Calculated properties

[DFT (r2SCAN)] Ti2PoO6 in P-31m: I_IR of the most intense line = 6808 km/mol per formula unit, volume-normalized sum of all IR mode intensities = 192.58 km/mol per Å³, fraction of the total IR intensity in the strongest line = 33 %, highest Γ-point phonon frequency without LO–TO splitting = 699 cm^-1